formula; case; functional; remark; thermochemical threshold energy at 0 K [eV]
dissociative electron ionisation of an isolated InFBr₂ molecule into InFBr⁺, atomic bromine and 2 outgoing electrons; -; PBE0-D3(BJ)//ωB97X-D3(BJ); not checked against measurements; 11.44
dissociative electron ionisation of an isolated HfH₂F molecule into HfH₂⁺, atomic fluorine and 2 outgoing electrons; -; r2SCAN-D4//ωB97X-D3(BJ); "not checked against measurements; a structure keeps a stray imaginary mode"; 14.26
the gas-phase ion-pair formation e⁻ + WF2(NH2) → WF(NH2)⁺ + F⁻ + e⁻; -; r2SCAN-D4//ωB97X-D3(BJ); "not checked against measurements; a ground state's spin is unsure"; 9.90
the gas-phase dissociative ionization e⁻ + PH2(vinyl) → PH(vinyl) + H⁺ + 2 e⁻; -; PBE0-D3(BJ)//ωB97X-D3(BJ); not checked against measurements; 16.71
gas-phase dissociative electron attachment e⁻ + Zr(OtBu) → Zr⁻ + OtBu; -; ωB97M-V//ωB97X-D3(BJ); "not checked against measurements; an atom's spin-orbit lowering may be too small"; 4.59
the gas-phase dissociative electron attachment e⁻ + InEt2Cl → InEt2 + Cl⁻; -; ωB97M-V//ωB97X-D3(BJ); not checked against measurements; 0.80
F⁻ formation from gaseous CH₃CF₃ by electron-induced ion-pair dissociation, leaving CH₃CF₂⁺; parent molecule: 1,1,1-trifluoroethane; r2SCAN-D4//ωB97X-D3(BJ); not checked against measurements; 9.78
gas-phase dissociative electron attachment e⁻ + CHF=CF → CHF + CF⁻; parent molecule: 1,2-difluorovinyl radical; PBE0-D3(BJ)//ωB97X-D3(BJ); not checked against measurements; 4.26
ionizing electron–MnH(CO)₃ collision producing MnH(CO)₂ + CO⁺ + 2e in the gas phase; -; PBE0-D3(BJ)//ωB97X-D3(BJ); "not checked against measurements; a ground state's spin is unsure"; 15.05
loss of F⁻ from MoF₂ on gas-phase electron attachment to leave neutral MoF; -; CCSD(T)//ωB97X-D3(BJ); not checked against measurements; 1.91
the gas-phase dissociative ionization e⁻ + Ta(NEtMe)2 → Ta(NEtMe)⁺ (rearranged) + NEtMe + 2 e⁻; -; r2SCAN-D4//ωB97X-D3(BJ); "not checked against measurements; a ground state's spin is unsure"; 10.10
gas-phase dissociative electron attachment e⁻ + AlH(NHMe) → AlH + NHMe⁻; -; B2GP-PLYP-D3(BJ)//ωB97X-D3(BJ); not checked against measurements; 2.45
O⁻ formation from gaseous HCO by electron-induced ion-pair dissociation, leaving CH⁺; -; PBE0-D3(BJ)//ωB97X-D3(BJ); not checked against measurements; 18.00
gas-phase dissociative electron attachment e⁻ + Ni(allyl) → Ni⁻ + allyl; -; r2SCAN-D4//ωB97X-D3(BJ); not checked against measurements; 1.08
dissociative electron capture by Ir(PF₃)₄ in the gas phase giving Ir(PF₃)₃ + PF₃⁻; -; ωB97M-V//ωB97X-D3(BJ); not checked against measurements; 2.11
the gas-phase dissociative electron attachment e⁻ + Au(OH) → Au⁻ + OH; -; ωB97M-V//ωB97X-D3(BJ); "not checked against measurements; unsure, as CCSD(T) disagrees"; 0.45
ion-pair dissociation of gaseous CoBr into Co⁺ and Br⁻ by electron impact; -; B2GP-PLYP-D3(BJ)//ωB97X-D3(BJ); "not checked against measurements; the double hybrid and the other functionals disagree; spin-contaminated; an electronic state is unsure"; 6.86
the gas-phase dissociative ionization e⁻ + WCl(OH) → W(OH) + Cl⁺ + 2 e⁻; -; ωB97M-V//ωB97X-D3(BJ); "not checked against measurements; a ground state's spin is unsure"; 17.90
dissociative electron ionisation of an isolated AsOBr₂ molecule into AsOBr⁺, atomic bromine and 2 outgoing electrons; -; r2SCAN-D4//ωB97X-D3(BJ); not checked against measurements; 11.43
W(CO)(N₂)⁻ + CO⁺ ion-pair channel of gas-phase W(CO)₂(N₂) under electron impact; -; CCSD(T)//ωB97X-D3(BJ); "not checked against measurements; some of this molecule's thresholds have a large triples correction"; 14.86
gas-phase dissociative electron attachment e⁻ + Sn(CH2tBu)Cl3 → Sn(CH2tBu)Cl2⁻ + Cl; -; PBE0-D3(BJ)//ωB97X-D3(BJ); not checked against measurements; 0.74
gas-phase EI fragmentation pathway SO₂F₂ + e⁻ → SO₂F + F⁺ + 2e⁻; -; CCSD(T)//ωB97X-D3(BJ); not checked against measurements; 21.87
gas-phase dissociative electron attachment e⁻ + Co(OMe) → Co + OCH3⁻; -; CCSD(T)//ωB97X-D3(BJ); "not checked against measurements; a ground state's spin is unsure"; 1.68
gas-phase dissociative ionization e⁻ + SeCl(NHMe) → Se(NHMe)⁺ + Cl + 2 e⁻; -; ωB97M-V//ωB97X-D3(BJ); not checked against measurements; 10.66
gas-phase dissociative ionization e⁻ + SeH(SMe) → Se(SMe)⁺ + H + 2 e⁻; -; PBE0-D3(BJ)//ωB97X-D3(BJ); not checked against measurements; 11.18
gas-phase ion-pair process e⁻ + Hf(GeH₃)Cl₃ → HfCl₃⁺ + GeH₃⁻ + e⁻; -; B2GP-PLYP-D3(BJ)//ωB97X-D3(BJ); not checked against measurements; 9.00
dissociative electron ionisation of an isolated MnCl(CO)₄ molecule into Mn(CO)₄⁺, atomic chlorine and 2 outgoing electrons; -; ωB97M-V//ωB97X-D3(BJ); "not checked against measurements; a ground state's spin is unsure"; 10.50
gas-phase ion-pair formation e⁻ + n-C3F7OCH3 → CH3OCF2CFCF3⁺ (rearranged) + F⁻ + e⁻; parent molecule: heptafluoropropyl methyl ether; r2SCAN-D4//ωB97X-D3(BJ); not checked against measurements; 9.22
gas-phase ion-pair process e⁻ + ZnH(SiH₃) → ZnH⁺ + SiH₃⁻ + e⁻; -; r2SCAN-D4//ωB97X-D3(BJ); not checked against measurements; 9.60
the gas-phase dissociative electron attachment e⁻ + SiH2Et → SiH2⁻ + C2H5; -; CCSD(T)//ωB97X-D3(BJ); not checked against measurements; 1.50
gas-phase dissociative electron attachment e⁻ + Rh(allyl)3 → Rh(allyl)2⁻ + allyl; -; r2SCAN-D4//ωB97X-D3(BJ); not checked against measurements; 0.47
gas-phase ion-pair formation e⁻ + MoCl2(OEt) → MoCl(OEt)⁺ + Cl⁻ + e⁻; -; CCSD(T)//ωB97X-D3(BJ); not checked against measurements; 7.93